Calculated properties

We ran r2SCAN meta-GGA on the recoil ejection of P from the surface of uncovered InP(110) substrate (P recoil at polar 25° from the outward normal, random open azimuth, P 0.01 Å below the topmost atom with 3 bonds to surface In atoms, 1.47 nm² slab cell, 0 K) (remark: on a coarse k-mesh that may miss the band edges) and found that its computed band gap Eg of the slab prior to recoil is 1.90 eV.
We ran HSE06-D3(BJ) on the band of the antisymmetric N-H stretch of NH2 bonded to Hf (one mode per cell) at the reacting site after the step O-HfBr3* + NH3 → O-HfBr2(NH2)* + HBr (earlier: HfBr4 binds at O-H and loses Br as HBr) on Q³ α-cristobalite SiO₂(101) surface (4.9 SiOH nm⁻²) (1.6 nm² per periodic cell) (remark: the product may have lower forms) and found that its mean length of the bonds involved in the stretch is 1.012 Å.
We ran HSE06 hybrid DFT on Al on Ge's site in rutile GeO2 in P42/mnm (net spin 1 μB at charge 0 and 0 μB at charge -1) (remark: such values missed their lab check) and found that its accepting-mode phonon energy ħΩ for charge state 0, along the 0/-1 configuration coordinate is 37 meV, its Franck–Condon shift dFC in charge state -1, from the geometry of charge state 0 is 1.31 eV, its S (q = -1, from the q = 0 geometry) is 25, its accepting-mode phonon energy ħΩ for charge state -1, along the 0/-1 configuration coordinate is 46 meV and its emission linewidth at 0 K for electron capture by the 0 charge state is 0.65 eV.
When SiH₃I* on Co/Si-terminated CoSi₂(110) is calculated with RPBE//rev-vdW-DF2 (remark: the same calculation in rev-vdW-DF2 missed its lab check on binding energies), the free energy of adsorption with harmonic vibrational contributions at 200 °C and 10 Pa is 0.69 eV, the free energy of adsorption with harmonic vibrational contributions at 300 °C and 10 Pa is 0.95 eV and the free energy of adsorption with harmonic vibrational contributions at 400 °C and 10 Pa is 1.20 eV.
When the recoil ejection of Hf from the surface of monoclinic HfO₂(1̄11) with a hydroxylated surface of 2.3 μ1-OH and 2.3 bridging OH per nm², in which 3.1 OH per nm² were replaced by Cl (kick along the outward normal to the Hf atom, which has 5 Hf-O and 2 Hf-Cl bonds to the surface and lies 1.83 Å below the highest atom, 1.31 nm² cell at 0 K, one trajectory after a recoil of 20.13 eV, the departing fragment being the kicked atoms with any ligands that hung on them, less any that have broken away) is calculated with r²SCAN molecular dynamics, the restoring force acting on the outgoing fragment, t = 167.8 fs is -3.05 eV/Å, the restoring force acting on the outgoing fragment, t = 215.8 fs is 0.28 eV/Å, the restoring force acting on the outgoing fragment, t = 253.3 fs is 2.33 eV/Å and the restoring force acting on the outgoing fragment, t = 292.3 fs is 2.95 eV/Å.
We ran G0W0@ωB97X-D3(BJ)//ωB97X-D3(BJ) on gaseous Ti(NH2)3(NMe2) (name: triamido(dimethylamido)titanium) (remark: not checked against measurements) and found that its IE of occupied level 13, numbered from the top with degenerate levels merged is 25.2 eV and its IE of occupied level 14, numbered from the top with degenerate levels merged is 27.0 eV.
We ran r²SCAN+rVV10//rev-vdW-DF2 on the surface reaction H₂O(ads) + Cl(ads) → HCl(ads) + OH(ads) on Mo(321) bearing 7.2 preadsorbed Cl per nm² (slab cell with a surface area of 1.11 nm²) (remark: the same calculation in rev-vdW-DF2 missed its lab check on clean surfaces' barriers; it binds differently on the clean surface) and found that its ΔΔE_TS (covered − clean, each vs. gas phase) is 0.72 eV.
We ran RPBE on Ta-vacancy-assisted migration of Ta-site W in rock-salt TaC in Fm3̄m (path: the lowest for long-range travel) (remark: a rival form or path lies close; not checked against measurements) and found that its lowest eigenvalue of the saddle-point elastic dipole tensor relative to the orientation-averaged ground state (positive for lattice expansion) is 3.8 eV, its intermediate principal value of the saddle-point elastic dipole tensor relative to the orientation-averaged ground state (positive = expansive) is 11.0 eV and its max. principal value of the migration dipole tensor, transition state minus orientational average of the ground state (> 0 for expansion) is 34.4 eV.
When vacancy-mediated migration of Co in Ni₃Si in Pm3̄m (substituting for Ni, as a complex with a vacant Ni site) is calculated with RPBE on r²SCAN geometries (remark: not checked against measurements; an upper bound; activation energies built on it missed their lab check), the 3D migration barrier is 1.00 eV and the highest transition-state energy among the impurity hops, referenced to the ground-state impurity–vacancy complex is 1.00 eV.
We ran HSE06//r²SCAN+rVV10 on the reaction HCl(g) → HCl(surface, split or whole) on H-terminated Ge(111) (one H per top Ge atom) with 0.8 HCl per nm² adsorbed (1.25 nm² slab cell) (remark: r2SCAN+rVV10 missed its lab check on metals; a rebuilt layer, which a real surface needn't reach) and found that its cumulative average reaction energy up to this coverage, starting from zero is 0.21 eV.
We ran r2SCAN meta-GGA on substitutional C on an O site with added H near the amorphous HfO₂/amorphous InGaZnO₄ interface (6.7 Å into the a-InGaZnO₄ from interface 1) (remark: one site in one model; one charge is only metastable; the glass itself may hold the carrier; the passivant doesn't stay bonded at the defect; a nearby site is lower; a lower state of another sort isn't counted; includes a wider rearrangement of the stack; an unsure charge correction; the same calculation in HSE06 missed its lab check) and found that its ε(+7/+5) − E_VBM, a-InGaZnO₄ is 1.89 eV and its ε(+7/-1) − E_VBM, a-InGaZnO₄ is 1.66 eV.
When a C-for-Si substitution neighboring a Ti-for-Si substitution (C_Si–Ti_Si) in beta-Si₃N₄ (net magnetization 1 μB (q = +1), 0 μB (q = 0), metastable geometry for q = +1) is calculated with DD-r²SCAN + one-dimensional multiphonon theory with HSE06 coupling (remark: from an extrapolated curve; such values missed their lab check badly, and real capture can be far faster), the hole capture cross-section σp at 300 K via direct multiphonon emission, defect charge q = 0 before capture is 2.4e-14 cm².
When Co on Si's site in Si2N2O in Cmc21 (net spin 4 μB at charge -1 and 3 μB at charge -2) is calculated with HSE06 hybrid DFT (remark: such values missed their lab check), the Franck–Condon shift dFC in charge state -1, from the geometry of charge state -2 is 0.77 eV, the S (q = -1, from the q = -2 geometry) is 12, the accepting-mode phonon energy ħΩ for charge state -1, along the -1/-2 configuration coordinate is 53 meV, the Franck–Condon shift dFC in charge state -2, from the geometry of charge state -1 is 0.75 eV, the S (q = -2, from the q = -1 geometry) is 12 and the accepting-mode phonon energy ħΩ for charge state -2, along the -1/-2 configuration coordinate is 51 meV.
When an N vacancy near the SiO₂/polar-Al₀.₂₅Ga₀.₇₅N interfaces (3.9 Å into the Al0.25Ga0.75N from interface 1, the metal face, (0001), of Al0.25Ga0.75N against SiO2, total charge +2, reaction: H in the N vacancy → the vacancy + H on a nearby anion) is calculated with r²SCAN + transition-state theory with a kT/h prefactor (remark: one path at one site in one model; the products have a lower arrangement; not checked against measurements), the common logarithm of the zero-point-corrected back-reaction rate in s⁻¹ at 125 °C is 4.3 and the common logarithm of the zero-point-corrected back-reaction rate in s⁻¹ at 400 °C is 8.1.
When an O atom (bonded to 3 In at 2.12 to 2.16 Å) in a-In-Zn-O (cation ratio In:Zn = 1:1) (no defects, quench #7) is calculated with LAK on r²SCAN geometries (remark: such values missed their lab check; a learned potential made the glass), the ¹⁷O C_Q is 4.25 MHz.
When the aqueous cleavage of the Si-C bond of Si(OH)3-C2H5 (a cluster model of a low-k film, as made or after a plasma) by acid hydrolysis with H3O⁺ (3 further explicit waters, etchant at 1 mol/L, dissociative path) is calculated with r²SCAN-D4/SMD//B3LYP-D4 (remark: this method missed its lab check; probably too high, as the hydronium must stay beside the bond), the Δ‡G at 25 °C (greatest increase from the reactants or any preceding local minimum) is 152.9 kJ mol⁻¹ and the log₁₀(k_TST/s⁻¹) per bond (25 °C, [etchant] = 1 M) is -14.0.
When the etch step *OH + *OH → *O + H2O(g) (H2O forming from OH and a neighbouring OH; once the site has reacted with 2 HCl) on bare (110) surface of rutile SnO₂ (A_cell = 1.29 nm²) is calculated with RPBE//r²SCAN+rVV10 (remark: not checked against measurements; sensitive to the slab's thickness; the initial surface may have a lower form), the energy of reaction to form the isolated products is 2.52 eV and the reaction energy with the products still on the surface, before desorption is 1.37 eV.
We ran RPBE//rev-vdW-DF2 on an additional adsorbed Cl atom on IrSi(011) (setting b < a < c) with Si termination and a precoverage of 8.9 Cl per nm² (slab cell with a surface area of 1.57 nm²) (remark: the same calculation in rev-vdW-DF2 missed its lab check on clean surfaces) and found that its adsorption energy, with more negative values meaning stronger binding is -1.77 eV and its coverage-induced change in adsorption energy from the clean surface (positive if weaker) is 1.53 eV.
When cleavage of AlH(CH₃)₂* into Al(CH₃)₂* + H* on a RuAl(100) slab terminated by Al and pre-covered by 2.5 acac per nm² (1.61 nm² cell, acac: acetylacetonate) is calculated with optB88-vdW//rev-vdW-DF2 (remark: the same calculation in rev-vdW-DF2 missed its lab check on clean surfaces' barriers; the barrier may be too high, as the path starts above the reactants' lowest state; the layer rearranges into a higher form than its reference, and a lower one may exist), the activation energy (Ea) relative to the adsorbed reactant state is 1.60 eV, the Ea,rev (from separately adsorbed products) is 1.59 eV and the TS energy vs. gas-phase reactant is 0.00 eV.
When cleavage along a (0001) plane doped with Nb at Ru sites in Ru in P6₃/mmc (1 Nb per 4 primitive in-plane unit cells (planar density 3.95 × 10¹⁴ cm⁻²), electrically neutral cell, fracture plane between layers initially 2.13 Å apart) is calculated with r2SCAN meta-GGA (remark: not checked against measurements), the relaxed W_sep (total for the two surfaces) is 5.61 J m⁻².
When an In atom (bonded to 6 O; 2.86 Å from the defect) at interstitial H (charge -1; as a hydroxyl; nearest metals In at 2.6 Å, In at 2.7 Å, In at 2.8 Å, In at 2.8 Å and In at 2.9 Å) in amorphous In₂O₃ is calculated with r2SCAN meta-GGA (remark: not checked against measurements; a learned potential made the glass; metals trap two of the electrons, and in HSE06 such forms are almost never as stable as charge +1; includes a lasting rearrangement of the glass; without the cell's charged background, about 0.2 eV higher per unit of positive charge; with the core hole its sign may differ), the In 1s binding energy shift in the initial-state approximation, relative to the In mean in the pristine film is -0.03 eV and the change in the atom's initial-state In 1s binding energy on introducing the defect is -0.01 eV.
We ran PBEsol ΔSCF on r²SCAN geometries on Sc on Al's site next to Ti on Al's site in wurtzite AlN in P63mc (charge +1, atom: N with 1 Ti at 1.90 Å, 2 Al at 1.90 Å and 1 Sc at 2.08 Å, 1.9 Å from the defect) (remark: such values missed their lab check) and found that its N 1s core-level shift (CLS) referenced to the ideal bulk crystal is 0.57 eV.
We ran LAK on r²SCAN geometries on an In atom (bonded to 6 O; 3.47 Å from the defect) at interstitial H (charge -1; as a hydroxyl; nearest metals Ga at 2.3 Å, Ga at 2.4 Å, In at 2.5 Å, Ga at 2.6 Å and In at 2.9 Å) in amorphous In-Ga-Zn-O (In:Ga:Zn = 1:2:1) (remark: such values missed their lab check, which had only other elements; a learned potential made the glass; metals trap two of the electrons, and in HSE06 such forms are almost never as stable as charge +1; includes a lasting rearrangement of the glass) and found that its ¹¹⁵In quadrupolar coupling constant C_Q is 280 MHz.
When a freestanding (010)-oriented ZrO₂ thin film 2 cation layers thick, cut from the ferroelectric orthorhombic Pca2_1 phase (polar c axis, coverage of 2 H₂O per 27 Å² on each face) is calculated with HSE06 on r²SCAN+rVV10 geometries (remark: the same calculation in r2SCAN+rVV10 missed its lab check), the E_surf (mean of both faces, relative to the crystal and free H2O at 0 K) is -0.05 J m⁻².